## a-InGaZnO₄, O atom (bonded to 1 In, 1 Ga and 2 Zn; 3.42 Å from the defect) at an O vacancy (charge 0; the missing O was bonded to 1 Ga and 2 Zn; nearest metals Zn at 1.6 Å, Ga at 1.7 Å, Zn at 1.8 Å, Zn at 2.7 Å and Zn at 3.3 Å)
HSE06 on r²SCAN geometries results
remark: such values missed their lab check; a learned potential made the glass
C_Q (e²qQ/h) of ¹⁷O: 2.98 MHz